{"compound": "V₂WI₁₂", "space_group": "C2/m", "method": "r2SCAN+U+rVV10", "calculated width of the forbidden gap in the insulating spin sub-band [eV]": 1.84}